- Y2N (P-3m1), (01-13) surface: r2SCAN+rVV10 work function 3.10 eV
- FeGe$_{2}$ (I4/mcm, #140), (1 0 1) surface: r2SCAN work function 4.53 eV
- ZrTa$_{2}$C$_{3}$ (P$\bar{3}$m1, #164), (10$\bar{1}$2) surface: PBEsol work function 3.52 eV
- SnGeTe3 (P-31m), (0001) surface: r2SCAN+rVV10 work function 4.91 eV
- Cr2AlC MAX phase (P63/mmc), (10-10) surface: r2SCAN work function 4.45 eV
- Zr4TiSiSb2 (I4/mcm), (100) surface: r2SCAN work function 3.99 eV
- TiW$_{8}$ (I4/mmm, #139), (3 0 1) surface: r2SCAN work function 4.82 eV
- B2 IrAl (Pm-3m), (221) surface: r2SCAN work function 4.83 eV